BeSiAsP in Cc
functional: r²SCAN
formation enthalpy: -0.4 eV per atom

Hf2TiN2 in C2/m, (010) surface
functional: the study of adsorption in HSE06 (starting from r2SCAN's structures)
E$_{ad}$ of H using HSE06: -0.98 eV

orthorhombic SrSnO$_3$ in Pnma
functional: HSE06
calculated bandgap: 3.5 eV
measured: band gap 4.16 eV

Ti$_3$PdO in I4/mcm
functional: r²SCAN
elongation ratio of the Wulff shape: 1.08
Wulff shape flatness: 1
proportion of the equilibrium particle surface occupied by the dominant facet type: 32.2 %
area-averaged γ of the equilibrium crystal shape (ECS): 2.02 J/m2
ΔE$_f$ (5 nm particle): -1.197 eV per atom
sphericity of the equilibrium crystal shape: 0.98

PbTe$_2$ in I4/mcm
functional: HSE06 with spin-orbit coupling
HSE06 energy gap without minus with spin-orbit interaction: 0.00 eV

Sr$_2$ZnP$_2$ in Cmc2$_1$
functional: r2SCAN+rVV10
formation enthalpy: -1.1 eV per atom

La$_3$PtSn in Pnma
functional: r2SCAN+rVV10
magnetic moment per atom: 0.0 μB per atom

CuCd$_2$InSe$_4$(101) in I$\bar{4}$2m
functional: r2SCAN+rVV10
surface energy: 0.6 J/m2

Na$_2$Te$_4$O$_9$($\bar{1}$11) in P$\bar{1}$
functional: r²SCAN
surface energy: 0.3 J/m2

PtAg$_2$(10$\bar{1}$0) in P$\bar{3}$m1
functional: r²SCAN
electron work function: 4.5 eV

TiGe$_8$As$_7$Te$_{20}$ in P1
functional: r2SCAN+rVV10
remark: the magnetic order is undecided
magnetic moment per atom: 0.0 μB per atom

Cu(C5H3O2N2)(N3) in C2/c
functional: HSE06
calculated minimum direct band gap: 2.96 eV

spinel Ni$_2$GeO$_4$
functional: HSE06
calculated bandgap: 3.9 eV

LaMgAl$_4$ in F$\bar{4}$3m
functional: r2SCAN, from the Fermi surface
average plasma frequency: 3.88 eV

defect chalcopyrite CoGa$_2$S$_4$
functional: HSE06
calculated bandgap: 3.0 eV

Cr2Te4O11 in P21/c
functional: r2SCAN+U
formation enthalpy: -1.5 eV per atom

Pr2Sn2O7 in Fd-3m
functional: r²SCAN
remark: 4f moments left out
magnetic moment per atom: 0.0 μB per atom

CaZrGe$_2$O$_7$ in C2/c
functional: r²SCAN
area-averaged γ of the equilibrium crystal shape (ECS): 1.17 J/m2
proportion of the equilibrium particle surface occupied by the dominant facet type: 37 %
Wulff shape flatness: 1.26
elongation ratio of the Wulff shape: 1.031
sphericity of the equilibrium crystal shape: 0.93
ΔE$_f$ (5 nm particle): -2.529 eV per atom

Zr$_5$S$_2$(111) in C2/c
functional: r2SCAN+rVV10
surface energy: 1.8 J/m2

K$_2$AuBi(100) in Cmcm
functional: HSE06, as a correction to r2SCAN+rVV10
HSE06-calculated ionization energy (IE): 2.14 eV
electron affinity (EA) from the HSE06 hybrid functional: 0.69 eV

post-perovskite MgGeO$_3$ in Cmcm, magnesium-site lithium (LiMg)
functional: r2SCAN, against HSE06's band edges
energy of the defect's acceptor level (E$_{VBM}$ = 0): 1.34 eV
deepest defect energy level (above the VBM or below the CBM, whichever is closer): 1.34 eV

V2O3 in C2/c, neutral V vacancy, V-rich
functional: r2SCAN+U
formation energy E$_f$: 4.0 eV

RhAsSe in P2$_1$3
functional: r2SCAN+rVV10
bulk elastic modulus: 149 GPa

Hf$_6$C$_5$(131) in C2/m
functional: r²SCAN
surface energy: 2.0 J/m2